{"compound": "LiIrB", "space_group": "Fddd", "method": "r2SCAN", "K_0 [GPa]": 173}
{"compound": "Co₂TiGa", "space_group": "Fm-3m, No. 225", "method": "r2SCAN", "K_0 [GPa]": 176}